DFT results

Crystal; Space group; Case; Method; Atomic volume [A^3/atom]
ordered In2Se2.5S0.5; Cm; uniaxial strain ∥ [010]: -2.4%; PET-OMat-S+D3(BJ) (machine-learned potential); 25
Sc2Y; I4/mmm; -; PET-OMAD-S (machine-learned potential); 26